| Formula | Functional | Result |
|---|---|---|
| +1 charge state of ClV with one carbon atom in a back position in 3C-SiC strained by (−0.28, −0.28, +0.14)% | Our DFT code (r²SCAN) | photon energy of the ZPL 1.019 eV; Huang–Rhys vibronic coupling parameter S 3.08; linear Stark dipole along the z axis -1.83 D |
| NV⁻ in diamond at (+2, +2, +2)% strain | VASP (PBE, k-mesh) | photon energy of the ZPL 1.561 eV; Huang–Rhys vibronic coupling parameter S 2.05; linear Stark dipole along the z axis 2.19 D |
| NV⁻ in 3C-SiC (cap: Sn) at strain ε = (−2, −2, +2)% | VASP (PBE, k-mesh) | photon energy of the ZPL 1.092 eV; 1/Γ_rad 69.5 ns; linear Stark dipole along the z axis 0.357 D |